Computed values

amorphous In-Ga oxide (In:Ga = 1:2), O atom (bonded to 3 Ga; 3.08 Å from the defect) at interstitial H (charge +1; as a hydroxyl; nearest metals Ga at 2.5 Å, Ga at 2.6 Å, In at 2.7 Å, Ga at 2.7 Å and In at 2.9 Å) by HSE06 on r2SCAN geometries (remark: such values missed their lab check; a learned potential made the glass; includes a lasting rearrangement of the glass) => quadrupole coupling C_Q of ¹⁷O 7.22 MHz
surface decomposition of CH$_{3}$C(C)CH$_{3}$* to CH$_{3}$C(C)CH$_{2}$* + H* on the Si termination of Mo$_{5}$Si$_{3}$(110) by harmonic transition-state theory on RPBE//rev-vdW-DF2 => log10 of the forward rate constant in s⁻¹ (200 °C) 3.2, log10 of the forward rate constant in s⁻¹ (300 °C) 5.0, log10 of the forward rate constant in s⁻¹ (400 °C) 6.2, log10 of the backward rate constant in s⁻¹ (300 °C, per site at unit coverages) 5.8
adsorbate-free Co(0001), C atom (bonded to O and Mo, and to 3 Co of the surface; one of 2 alike) of intact adsorbed Mo(CO)6, coverage 1.19 per nm² by RPBE ΔSCF on r2SCAN+rVV10 geometries (remark: its lab check passed, but had no case like this; at best metastable, as a reacted form is lower) => core-level C 1s binding energy (from the Fermi level, calibrated to one measured line) 285.17 eV
native oxide of tungsten, modeled as amorphous WO$_{3}$ with 4.1 OH per nm², tetraisopropoxohafnium adsorbed, 1.46 nm² cell, gas at 10 Pa by transition-state theory on r2SCAN+rVV10 (remark: not checked against measurements; one patch of a glass that a learned potential made) => log10 of the equilibrium fractional coverage by the intact molecule, ignoring reactions (250 °C) 0.0
4H-silicon carbide, C–C defect pair (C$_{Si}$–C$_{i}$), 4H polytype, charge -1, Cs symmetry, local vibrational mode: the highest of 2, shared by the defect's C and C by DFT-r2SCAN => isotope shift of the harmonic wavenumber (¹³C in place of ¹²C at both of the defect's C) -51.5 cm-1
gas-phase dissociative ionization e⁻ + SiCl2(NHMe2) → SiCl2⁺ + HNMe2 + 2 e⁻ by PBE0-D3(BJ)//ωB97X-D3(BJ) (remark: not checked against measurements) => thermochemical threshold energy at 0 K 10.71 eV
vacuum-separated ZrO$_{2}$ (100) slab containing 6 cation planes and constructed from the non-centrosymmetric orthorhombic structure (space group Pca2_1), polar axis c, 1×2 cell, bare, doped with 1 Al for Zr and 1 interstitial H per 51 Å² cell, dopants in the middle layers by one-shot HSE06 on r2SCAN+rVV10 orbitals and geometries (remark: not checked against measurements; the doped film is only metastable; the k-mesh can miss a band edge) => ionisation energy (face with the higher vacuum level) 8.35 eV, ionisation energy (face with the lower vacuum level) 8.28 eV, electron affinity (face with the higher vacuum level) 3.13 eV, electron affinity (face with the lower vacuum level) 3.06 eV, calculated band gap (counting any surface states) 5.22 eV
β-Ga2O3 (space group C2/m), vacancy of O next to interstitial H, on the O site with 3 Ga neighbours at a mean 1.91 Å, net spin 1 μB at charge +2 and 0 μB at charge +1, in a metastable form at charge +2 by DFT-HSE06 (remark: one charge is never the lowest (negative U); the pair isn't bound at some charges; from an extrapolated curve; such values missed their lab check) => relaxation energy (charge +2, from the geometry of charge +1) 1.09 eV, Huang Rhys factor (charge +2, from the geometry of charge +1) 26
MoO(NH$_{2}$)* dissociation to MoO* + NH$_{2}$* on β-Mo$_{2}$N(001) (Mo/N termination) by rev-vdW-DF2 => Mo-N distance in the transition state (breaking bond) 2.98 Å, magnitude of the transition state's imaginary frequency (rigid slab) 176 cm-1, net Bader charge on the adsorbate in the transition state -0.87 e, zero-point correction to the forward barrier -0.03 eV
the aqueous half-reaction [Mo(OH)4(H2O)2] + H⁺ + e⁻ ⇌ [Mo(OH)3(H2O)3] by PBE0-D3(BJ)/SMD//B3LYP-D4 with no outer waters (remark: the same calculation in ωB97M-V/SMD missed its lab check; the method's mean absolute error on like measurements is 0.38 V) => standard reduction potential vs SHE -0.50 V
In$_{2}$O$_{3}$ (amorphous), O atom (bonded to 4 In; 2.67 Å from the defect) at an O vacancy holding two H (charge +2; as one H on metal and a hydroxyl; the missing O was bonded to 4 In; nearest metals In at 2.0 Å, In at 2.1 Å, In at 2.7 Å, In at 2.8 Å and In at 3.8 Å) by DFT-r2SCAN (remark: such values missed their lab check; a learned potential made the glass) => quadrupole coupling C_Q of ¹⁷O -2.38 MHz, field-gradient asymmetry η 0.70
noncrystalline SiO$_{2}$ surface with 4.1 OH per 100 Å², etch step (*O)2SiF2 + HCl(g) + NH3(g) → (*O)SiClF2 + *OH + NH3(g) (HCl breaking the Si-O back bond, with NH3 as the proton's relay; once the site has reacted with 1 HF), at the Si that starts bonded to F at 1.57, F at 1.58, O at 1.60 and O at 1.61 Å, whose 1.61 Å bond breaks, 1.45 nm² cell by HSE06-D3(BJ)//r2SCAN+rVV10 (remark: one patch of a glass that a learned potential made; one site of one small amorphous model; the saddle covers only a later part of the step; the surface is metastable, as it has a lower form) => calculated gap of the thin slab with its surface states (at the transition state) 7.00 eV
hydroxylated monoclinic ZrO$_{2}$($\bar{1}$11) facet bearing 4.5 bridging OH groups per square nanometer, tricarbonyl(trimethylenemethane)ruthenium adsorbed on a full inhibitor layer of trimethoxy(propyl)silane (bound by Si(nPr)(OMe)3 + H* → SiC5H13O2* + CH4O; 2.3 per nm²), less one molecule per cell,, 1.33 nm² cell by transition-state theory on r2SCAN+rVV10 (remark: not checked against measurements; with estimated vibrations) => Arrhenius activation energy of molecular desorption (250 °C) 1.06 eV, log10 of the prefactor of molecular desorption in s⁻¹ (250 °C) 16.8, log10 of the rate constant of molecular desorption in s⁻¹ (150 °C) 4.2, log10 of the rate constant of molecular desorption in s⁻¹ (250 °C) 6.6, log10 of the rate constant of molecular desorption in s⁻¹ (350 °C) 8.2
XeF$_{2}$ adsorbed on a freestanding MoS$_{2}$ monolayer with one S vacancy per 16 top-layer S sites, coverage 0.72 per nm², intact by ωB97M-V//r2SCAN+rVV10 (remark: not checked against measurements; at best metastable, as a reacted form is lower in r2SCAN+rVV10) => adsorption energy (negative if bound) -0.39 eV
niobium–palladium neutral-atom pair in isolation, lowest electronic state found, relative to the separate atoms by scalar-relativistic LDA (remark: not checked against measurements) => interaction energy (2.2 Å apart) -3.913 eV
diamond cubic silicon (space group Fd$\bar{3}$m, #227), Au–H defect pair (Au$_{Si}$–H$_{i}$), charge +1, C1 symmetry by DFT-r2SCAN => bond length H-Si (at the defect, 64-site cell, one k-point) 1.650 Å, net spin moment 1 μB
a-In–Ga–Zn–O with cation ratio In:Ga:Zn = 3:1:1, In atom (bonded to 5 O; 2.54 Å from the defect) at interstitial H (charge -1; as a hydroxyl; nearest metals In at 2.4 Å, In at 2.5 Å, In at 2.9 Å, Ga at 2.9 Å and Ga at 3.3 Å) by LAK on r2SCAN geometries (remark: such values missed their lab check, which had only other elements; a learned potential made the glass; metals trap two of the electrons, and in HSE06 such forms are almost never as stable as charge +1) => quadrupole coupling C_Q of ¹¹⁵In 401 MHz
wurtzite aluminum nitride, substitutional C impurity at the Al site, charge -1, atom: C with 3 N at 1.58 to 1.59 Å and 2 Al at 2.21 to 2.23 Å, part of the defect by PBEsol ΔSCF on r2SCAN geometries (remark: such values missed their lab check) => core-level C 1s binding-energy shift (relative to C on N's site at charge -1) 5.22 eV
Rh (space group Fm-3m), adsorbed atomic O on the (111) surface, unreconstructed, with the B step (close-packed, with a triangular microfacet), on the vicinal (332) surface with terraces 12.3 Å wide, one O per 8.0 Å of step, with O at the step, bonded to 1 Rh of the terrace, 1 Rh of the step's edge and 2 Rh of the step's foot by DFT-PBEsol (remark: not checked against measurements; on a coarse k-mesh; may be a saddle) => energy above its best site at the step 1.00 eV
Zr(NEtMe)4 adsorbed on Ru(0001), with a quarter layer of O in hcp hollows (2×2), coverage 0.57 per nm², intact by r2SCAN+rVV10 => net Bader charge on the adsorbate 0.41 e, work function change on adsorption -1.54 eV
β-silicon nitride, substitutional Se impurity at the N site, 2c (on the threefold axis) N site, charge +1 by r2SCAN + T-matrix (remark: not checked against measurements; the defect's scattering is probably a little low; a weak resonance can come from the cell's size; this method makes the pure crystal's conductivity far too high) => resonant phonon-scattering frequency 3.7 THz
low-density a-InGaZnO$_{4}$ (ρ = 5.24 g/cm³), O atom (bonded to 2 Ga and 1 Zn; 2.74 Å from the defect) at an O vacancy (charge 0; the missing O was bonded to 1 Ga and 2 Zn; nearest metals Ga at 1.6 Å, Zn at 1.7 Å, Zn at 2.1 Å, Zn at 2.9 Å and Ga at 3.0 Å) by DFT-r2SCAN (remark: such values missed their lab check; a learned potential made the glass; includes a lasting rearrangement of the glass) => quadrupole coupling C_Q of ¹⁷O 5.48 MHz, field-gradient asymmetry η 0.78
amorphous Si$_{2}$N$_{2}$O surface model with NH$_{2}$, OH and NH groups at respective areal densities of 1.7, 3.4 and 3.4 nm⁻², reaction O-[C3H9Si]* + MoCl5 → O-MoCl4* + [C3H9Si]Cl at a full inhibitor layer of (dimethylamino)trimethylsilane (bound by SiMe3(NMe2) + H* → SiC3H9* + C2H7N; 2.5 per nm²), 1.18 nm² cell by HSE06-D3(BJ)//r2SCAN+rVV10 (remark: not checked against measurements; its edge-sharing tetrahedra may be unusually reactive; one patch of a glass that a learned potential made; the slab has a lower form) => reaction energy (from the separated reactants to the separated products) -0.37 eV
Nb in place of Ta at the 180° domain wall on (11-20) in R3c LiTaO3, the Y wall, charge 0, defect at (0, 0, 0) of the non-polar parent's rhombohedral cell, one defect per 81 Å² of wall by PBEsol on r2SCAN+rVV10 geometries (remark: not checked against measurements) => barrier for the wall to step through the defect (easier direction) 0.116 eV, barrier for the wall to step through the defect (harder direction) 0.116 eV, highest overall climb for the wall to pass the defect (easier direction) 0.139 eV, highest overall climb for the wall to pass the defect (harder direction) 0.139 eV, barrier for the same area of wall without the defect 0.105 eV